Calculated properties

Task: estimate the r²SCAN shifted to the HSE06 gap result for Cs$_3$TiF$_8$ (space group Cmcm).
Answer: long-wavelength limit of the optical refractive index n$_∞$ 1.50, electronic dielectric constant 2.26, index of refraction n for 589 nm light 1.52, optical anisotropy Δn in the long-wavelength limit 0.090, 589 nm birefringence 0.105 and Abbe number (ν$_d$) 44

Task: estimate the r²SCAN+rVV10 shifted to the HSE06 gap result for TlUO3Cl (space group P21/m).
Answer: long-wavelength limit of the optical refractive index n$_∞$ 2.04, electronic dielectric constant 4.15, index of refraction n for 589 nm light 2.10, optical anisotropy Δn in the long-wavelength limit 0.094, 589 nm birefringence 0.114 and Abbe number (ν$_d$) 20